First-principles data

We ran r²SCAN on CaLaAgAu (space group F-43m) and found that its single-crystal elastic constant C11 is 84.4 GPa, its single-crystal elastic constant C12 is 46.3 GPa and its single-crystal elastic constant C44 is 22.9 GPa.
When Mg2ZnO3 (space group #36) is calculated with r²SCAN, the single-crystal elastic constant C44 is 52.0 GPa, the single-crystal elastic constant C55 is 50.4 GPa and the single-crystal elastic constant C66 is 46.2 GPa.
When PdAuTe4 (space group #10) is calculated with r2SCAN+rVV10, the single-crystal elastic constant C44 is 32.6 GPa, the single-crystal elastic constant C55 is 31.3 GPa, the single-crystal elastic constant C66 is 36.5 GPa, the single-crystal elastic constant C15 is 2.8 GPa, the single-crystal elastic constant C25 is 20.2 GPa and the single-crystal elastic constant C35 is -4.8 GPa.
We ran r2SCAN+rVV10 on SrPd2Bi (space group #59) and found that its single-crystal elastic constant C11 is 108 GPa, its single-crystal elastic constant C12 is 27.0 GPa, its single-crystal elastic constant C13 is 40.0 GPa, its single-crystal elastic constant C22 is 66.7 GPa, its single-crystal elastic constant C23 is 35.3 GPa and its single-crystal elastic constant C33 is 70.6 GPa.
When Ca2Ni2Cu (space group Immm) is calculated with r²SCAN, the single-crystal elastic constant C44 is 26.6 GPa, the single-crystal elastic constant C55 is 23.6 GPa and the single-crystal elastic constant C66 is 51.1 GPa.
When Sc3Ru3GeP2 (space group #189) is calculated with r²SCAN, the single-crystal elastic constant C11 is 319 GPa, the single-crystal elastic constant C12 is 107 GPa, the single-crystal elastic constant C13 is 120 GPa, the single-crystal elastic constant C33 is 284 GPa and the single-crystal elastic constant C44 is 98.3 GPa.
When Pd8Pt2Zn (space group #12) is calculated with r²SCAN, the single-crystal elastic constant C44 is 83.5 GPa, the single-crystal elastic constant C55 is 33.7 GPa, the single-crystal elastic constant C66 is 80.0 GPa, the single-crystal elastic constant C15 is -15.6 GPa, the single-crystal elastic constant C25 is -6.0 GPa and the single-crystal elastic constant C35 is 12.3 GPa.
We ran r2SCAN+U on CaMn4Si5O15 (space group P-1) and found that its single-crystal elastic constant C45 is -6.8 GPa, its single-crystal elastic constant C46 is -6.7 GPa and its single-crystal elastic constant C56 is 5.2 GPa.
We ran r²SCAN on HfTaCo2Ir2Zn2 (space group #115) and found that its single-crystal elastic constant C11 is 327 GPa, its single-crystal elastic constant C12 is 112 GPa, its single-crystal elastic constant C13 is 180 GPa, its single-crystal elastic constant C33 is 255 GPa, its single-crystal elastic constant C44 is 114 GPa and its single-crystal elastic constant C66 is 38.3 GPa.
We ran r²SCAN on HoWB4 (space group Pbam) and found that its single-crystal elastic constant C11 is 514 GPa, its single-crystal elastic constant C12 is 93.0 GPa, its single-crystal elastic constant C13 is 105 GPa, its single-crystal elastic constant C22 is 509 GPa, its single-crystal elastic constant C23 is 115 GPa and its single-crystal elastic constant C33 is 453 GPa.
We ran r²SCAN on Zn6InGa2 (space group #123) and found that its single-crystal elastic constant C11 is 114 GPa, its single-crystal elastic constant C12 is 39.8 GPa, its single-crystal elastic constant C13 is 52.2 GPa, its single-crystal elastic constant C33 is 104 GPa, its single-crystal elastic constant C44 is 13.1 GPa and its single-crystal elastic constant C66 is 4.8 GPa.
When SrPtZn (space group #62) is calculated with r²SCAN, the single-crystal elastic constant C44 is 44.0 GPa, the single-crystal elastic constant C55 is 32.8 GPa and the single-crystal elastic constant C66 is 29.4 GPa.
We ran r²SCAN on Zr3NbFe4 (space group #123) and found that its single-crystal elastic constant C11 is 269 GPa, its single-crystal elastic constant C12 is 80.9 GPa, its single-crystal elastic constant C13 is 84.2 GPa, its single-crystal elastic constant C33 is 258 GPa, its single-crystal elastic constant C44 is 37.3 GPa and its single-crystal elastic constant C66 is 40.6 GPa.
When LiMgAlF6 (space group #150) is calculated with r²SCAN, the single-crystal elastic constant C11 is 159 GPa, the single-crystal elastic constant C12 is 53.7 GPa, the single-crystal elastic constant C13 is 56.7 GPa, the single-crystal elastic constant C33 is 129 GPa, the single-crystal elastic constant C44 is 55.1 GPa and the single-crystal elastic constant C14 is 8.2 GPa.
We ran r²SCAN on MnP-type zirconium monotelluride (space group #62) and found that its single-crystal elastic constant C44 is 48.7 GPa, its single-crystal elastic constant C55 is 64.0 GPa and its single-crystal elastic constant C66 is 87.1 GPa.
We ran r²SCAN on In(NO3)3 (space group Cc) and found that its single-crystal elastic constant C46 is -7.9 GPa.
When Ti5Ru4Zn (space group #123) is calculated with r²SCAN, the single-crystal elastic constant C11 is 392 GPa, the single-crystal elastic constant C12 is 109 GPa, the single-crystal elastic constant C13 is 126 GPa, the single-crystal elastic constant C33 is 309 GPa, the single-crystal elastic constant C44 is 96.0 GPa and the single-crystal elastic constant C66 is 97.4 GPa.
When WNiIr (space group #44) is calculated with r²SCAN, the single-crystal elastic constant C44 is 193 GPa, the single-crystal elastic constant C55 is 83.7 GPa and the single-crystal elastic constant C66 is 199 GPa.
We ran r²SCAN on Sr2Pd4CuSn3 (space group #115) and found that its single-crystal elastic constant C11 is 108 GPa, its single-crystal elastic constant C12 is 55.4 GPa, its single-crystal elastic constant C13 is 80.9 GPa, its single-crystal elastic constant C33 is 106 GPa, its single-crystal elastic constant C44 is 18.6 GPa and its single-crystal elastic constant C66 is 13.0 GPa.
When In4Te3 (space group Pnnm) is calculated with r2SCAN+rVV10, the single-crystal elastic constant C11 is 61.7 GPa, the single-crystal elastic constant C12 is 14.8 GPa, the single-crystal elastic constant C13 is 17.2 GPa, the single-crystal elastic constant C22 is 37.1 GPa, the single-crystal elastic constant C23 is 31.3 GPa and the single-crystal elastic constant C33 is 62.2 GPa.
We ran r2SCAN+rVV10 on Ca4As3 (space group Pbam) and found that its single-crystal elastic constant C44 is 30.8 GPa, its single-crystal elastic constant C55 is 33.3 GPa and its single-crystal elastic constant C66 is 33.4 GPa.
We ran r²SCAN on LuVO4 (lutetium orthovanadate) (space group #125) and found that its single-crystal elastic constant C11 is 233 GPa, its single-crystal elastic constant C12 is 108 GPa, its single-crystal elastic constant C13 is 123 GPa, its single-crystal elastic constant C33 is 324 GPa, its single-crystal elastic constant C44 is 48.0 GPa and its single-crystal elastic constant C66 is 58.6 GPa.
We ran r²SCAN on LaCuTeS (space group #14) and found that its single-crystal elastic constant C44 is 40.3 GPa, its single-crystal elastic constant C55 is 29.8 GPa, its single-crystal elastic constant C66 is 40.6 GPa, its single-crystal elastic constant C15 is -0.8 GPa, its single-crystal elastic constant C25 is -0.7 GPa and its single-crystal elastic constant C35 is -5.7 GPa.
We ran r²SCAN on Lu3Au3Sb4 (space group #220) and found that its single-crystal elastic constant C11 is 146 GPa, its single-crystal elastic constant C12 is 62.1 GPa and its single-crystal elastic constant C44 is 40.9 GPa.